DFT results

Task: estimate the PBEsol+U+SOC result for Na2ScTiSe4 (space group P2/m, no. 10) (remark: doubtful: the run may have ended in a false, metastable or unconverged electronic or spin state).
Answer: density of electronic states g(E) within roughly 0.2 eV on either side of the Fermi level 0.425 states/eV per atom

Q: What does r2SCAN+rVV10 give for CoRu2Au (space group P4/mmm, no. 123)?
A: The density of electronic states g(E) within roughly 0.2 eV on either side of the Fermi level is 0.956 states/eV per atom, the Fermi-surface average of vF is 3.620 10⁵ m/s, the electron spin polarization in an energy window around EF is 9.04 % and the largest local magnetic moment (spin contribution) is 1.991 Bohr magnetons.

Q: What does WC give for Ca2Ni2O5 (space group P4/mmm, no. 123) (under biaxial strain of +3.6% in the (110) plane)?
A: The density of electronic states g(E) within roughly 0.2 eV on either side of the Fermi level is 0.643 states/eV per atom.

Q: What does r2SCAN meta-GGA give for TiCo4Ir (space group F-43m) (remark: doubtful)?
A: The density of electronic states g(E) within roughly 0.2 eV on either side of the Fermi level is 0.815 states/eV per atom, the electron spin polarization in an energy window around EF is -33.45 %, the Voigt–Reuss–Hill shear modulus is 95.73 GPa, the VRH-averaged elastic modulus E is 251.7 GPa, the elastic stiffness coefficient c11 is 344.3 GPa and the elastic stiffness coefficient c12 is 167.2 GPa.

Task: estimate the r2SCAN meta-GGA result for WPt7 (space group I4/mmm, no. 139).
Answer: density of electronic states g(E) within roughly 0.2 eV on either side of the Fermi level 0.979 states/eV per atom

Q: What does TM give for Ti2ZnGa (space group P4/mmm) (+3.6% biaxial strain in the (001) plane, other dimensions held)?
A: The density of electronic states g(E) within roughly 0.2 eV on either side of the Fermi level is 0.921 states/eV per atom, the E_strained − E_unstrained is 27.19 meV/atom and the ⟨σ∥⟩ (tension positive) is 8.402 GPa.

Q: What does r2SCAN meta-GGA give for La2Pt3Ag3 (space group Amm2) (+2.4% biaxial strain in the (001) plane)?
A: The density of electronic states g(E) within roughly 0.2 eV on either side of the Fermi level is 0.467 states/eV per atom, the E_strained − E_unstrained is 9.900 meV/atom and the ⟨σ∥⟩ (tension positive) is 2.902 GPa.

Task: estimate the r2SCAN meta-GGA result for BaLi2Al (space group Cmcm, no. 63).
Answer: density of electronic states g(E) within roughly 0.2 eV on either side of the Fermi level 0.722 states/eV per atom

Q: What does r2SCAN meta-GGA give for YRu2Hg3 (space group P6/mmm, no. 191)?
A: The density of electronic states g(E) within roughly 0.2 eV on either side of the Fermi level is 0.661 states/eV per atom, the electron spin polarization in an energy window around EF is -34.63 % and the largest local magnetic moment (spin contribution) is 1.182 Bohr magnetons.

Task: estimate the HSE06 hybrid DFT result for Au2Ag6P (space group Immm, no. 71).
Answer: density of electronic states g(E) within roughly 0.2 eV on either side of the Fermi level 0.254 states/eV per atom

Task: estimate the vdW-DF-cx result for VNb2ZrSi4 (space group Pmmm, no. 47) (at 12 gigapascals).
Answer: density of electronic states g(E) within roughly 0.2 eV on either side of the Fermi level 0.548 states/eV per atom

Task: estimate the DFT-LDA result for Cr3Co (space group Pm-3n) (+1.6% uniaxial strain along [001], other dimensions held).
Answer: density of electronic states g(E) within roughly 0.2 eV on either side of the Fermi level 1.637 states/eV per atom, electron spin polarization in an energy window around EF -4.12 % and largest local magnetic moment (spin contribution) 0.411 Bohr magnetons

Q: What does DFT-LDA give for Pt3Ni2 (space group P-1, no. 2) (non-spin-polarized)?
A: The density of electronic states g(E) within roughly 0.2 eV on either side of the Fermi level is 2.171 states/eV per atom.

Q: What does HSE06 hybrid DFT give for TaCo4Au (space group F-43m, no. 216) (spins antiparallel between neighbouring (001) planes)?
A: The density of electronic states g(E) within roughly 0.2 eV on either side of the Fermi level is 0.400 states/eV per atom, the electron spin polarization in an energy window around EF is 4.18 % and the largest local magnetic moment (spin contribution) is 1.575 Bohr magnetons.

Q: What does HSE06 hybrid DFT give for Ni3HgAl2 (space group P4/mmm, no. 123) (same cell size and shape as Ni3ZnAl2)?
A: The density of electronic states g(E) within roughly 0.2 eV on either side of the Fermi level is 0.276 states/eV per atom.

Task: estimate the mBEEF result for NbWMoSe6 (space group Cm, no. 8) (at 1 gigapascals).
Answer: density of electronic states g(E) within roughly 0.2 eV on either side of the Fermi level 0.399 states/eV per atom

Q: What does r2SCAN+D3(BJ) give for MoS2 (space group P63mc, no. 186) (same cell size and shape as VS2)?
A: The density of electronic states g(E) within roughly 0.2 eV on either side of the Fermi level is 0.368 states/eV per atom.

Task: estimate the vdW-DF3-opt1 result for Zn2InSb2 (space group I4/mmm, no. 139) (under biaxial strain of +1.2% in the (110) plane).
Answer: density of electronic states g(E) within roughly 0.2 eV on either side of the Fermi level 0.340 states/eV per atom, E_strained − E_unstrained 0.028 meV/atom and ⟨σ∥⟩ (tension positive) 0.314 GPa

Q: What does SCAN+rVV10 give for Zr2BiAs (space group R-3m, no. 166)?
A: The density of electronic states g(E) within roughly 0.2 eV on either side of the Fermi level is 0.425 states/eV per atom and the Fermi-surface average of vF is 3.987 10⁵ m/s.

Task: estimate the HSE06 hybrid DFT result for YPd2Zn (space group Pmma, no. 51).
Answer: density of electronic states g(E) within roughly 0.2 eV on either side of the Fermi level 0.385 states/eV per atom

Task: estimate the WC result for CaCoAuSi2 (space group I-4m2, no. 119).
Answer: density of electronic states g(E) within roughly 0.2 eV on either side of the Fermi level 0.593 states/eV per atom, electron spin polarization in an energy window around EF -16.45 % and largest local magnetic moment (spin contribution) 0.941 Bohr magnetons

Q: What does WC give for CoNi4Cu2 (space group C2/m, no. 12)?
A: The density of electronic states g(E) within roughly 0.2 eV on either side of the Fermi level is 1.191 states/eV per atom, the electron spin polarization in an energy window around EF is -69.07 % and the largest local magnetic moment (spin contribution) is 1.717 Bohr magnetons.

Q: What does r2SCAN meta-GGA give for Si5C3 (space group P-4m2, no. 115) (at 3 gigapascals) (remark: doubtful)?
A: The density of electronic states g(E) within roughly 0.2 eV on either side of the Fermi level is 0.224 states/eV per atom.

Task: estimate the DFT (PBEsol) result for V3Ag (space group Pm-3m, no. 221).
Answer: density of electronic states g(E) within roughly 0.2 eV on either side of the Fermi level 1.639 states/eV per atom and Fermi-surface average of vF 2.418 10⁵ m/s

Task: estimate the WC result for MoIrRh3Ni3 (space group P-4m2, no. 115).
Answer: density of electronic states g(E) within roughly 0.2 eV on either side of the Fermi level 1.606 states/eV per atom

Q: What does optB86b-vdW give for Ta3RhFe2Al3 (space group P-62m, no. 189) (same cell size and shape as Hf3RhFe2Al3)?
A: The density of electronic states g(E) within roughly 0.2 eV on either side of the Fermi level is 0.576 states/eV per atom, the electron spin polarization in an energy window around EF is 9.77 % and the largest local magnetic moment (spin contribution) is 0.467 Bohr magnetons.

Q: What does MN15-L give for Pd7Sn3 (space group C2/m, no. 12)?
A: The density of electronic states g(E) within roughly 0.2 eV on either side of the Fermi level is 0.374 states/eV per atom.

Q: What does HSE03 give for MgIrLi2 (space group P4/mmm) (remark: doubtful)?
A: The density of electronic states g(E) within roughly 0.2 eV on either side of the Fermi level is 0.299 states/eV per atom and the Fermi-surface average of vF is 8.152 10⁵ m/s.

Q: What does DFT (PBEsol) give for In3Al2P5 (space group C2/m, no. 12) (under biaxial strain of +1.2% in the (001) plane)?
A: The density of electronic states g(E) within roughly 0.2 eV on either side of the Fermi level is 0.454 states/eV per atom, the E_strained − E_unstrained is 2.432 meV/atom and the ⟨σ∥⟩ (tension positive) is 1.703 GPa.

Q: What does AM05 give for RbIn2TiCl6 (space group R3, no. 146) (under biaxial strain of -1.5% in the (0001) plane)?
A: The density of electronic states g(E) within roughly 0.2 eV on either side of the Fermi level is 0.675 states/eV per atom, the electron spin polarization in an energy window around EF is 100 % and the largest local magnetic moment (spin contribution) is 0.960 Bohr magnetons.

Q: What does mTASK give for Ta2NbVC3 (space group Cm, no. 8) (same cell size and shape as Ta2HfVC3)?
A: The density of electronic states g(E) within roughly 0.2 eV on either side of the Fermi level is 0.405 states/eV per atom.

Q: What does HSE06 hybrid DFT give for NbAl6 (space group C2/m) (-1.6% uniaxial strain along [001])?
A: The density of electronic states g(E) within roughly 0.2 eV on either side of the Fermi level is 0.334 states/eV per atom, the E_strained − E_unstrained is 2.370 meV/atom and the uniaxial stress (+ tensile, − compressive) is -2.715 GPa.